Compound; Case; Theory; Remark; Closest I(ads)–Cu(surf) contact [angstrom]
single I atom adsorbed on θ-CuAl₂(001) (Al termination) bearing 21.9 preadsorbed Cu per nm²; 1.46 nm² cell; rev-vdW-DF2; "the surface itself rearranges; the layer rearranges into a lower form than its reference; the layer is metastable"; 2.60